Calculated properties

- wurtzite GaAs [P63mc], Mo substituting for Ga, 1 in 18: r²SCAN substitutional energy 2.8 eV
- intermetallic LaSc₅Al₄ [P4/mmm, tetragonal], Ba(La) center, 1 in 4: GGA-PBEsol substitutional energy 0.9 eV
- Y2ZnMnO6 [C2/m], V substituting for Mn, 1 in 4: r²SCAN substitutional energy -1.4 eV
- magnesium cadmium sulfide MgCd₂S₃ [Immm, orthorhombic], Br(S) center (site 2 of 2), 1 in 15: r2SCAN-L (remark: doubtful: it includes the strain energy of another functional's geometry) substitutional energy 0.4 eV
- MgAg₂TeSe₄ [Imma, orthorhombic], Li(Mg) center, 1 in 4: HSE substitutional energy 1.2 eV
- chalcopyrite zinc germanium diphosphide, Rh(Ge) center, 1 in 10: r²SCAN substitutional energy 0.8 eV
- intermetallic Ru₂NiAg [Cmmm, orthorhombic], Ir(Ru) center, 1 in 18: SG4 (remark: doubtful: it includes the strain energy of another functional's geometry) substitutional energy -0.2 eV
- Cu2Al2STe3 [C2], Sb substituting for S, 1 in 4: MACE-MPA-0 (machine-learned potential) substitutional energy 1.8 eV
- platinum telluride PtTe₅ [Cmmm, orthorhombic], Au(Pt) center, 1 in 6: r²SCAN substitutional energy 0.9 eV
- zirconium niobium carbide ZrNb₅C₅ [P1̄, triclinic], Hf(Nb) center (site 2 of 3), 1 in 15: HSE (remark: doubtful: it includes the strain energy of another functional's geometry) substitutional energy -0.4 eV
- Ag2HgSnS2Te2 [Fmm2], Cd substituting for Ag, 1 in 8: HSE (remark: doubtful: it includes the strain energy of another functional's geometry) substitutional energy -0.2 eV
- Nb2MoRu [Fm-3m], Pb substituting for Mo, 1 in 8: GGA-PBEsol substitutional energy 2.5 eV